Computed values

ordered Mg0.25Cd0.75S (I-42m)
functional: evGW@r²SCAN
calculated E_g: 3.16 eV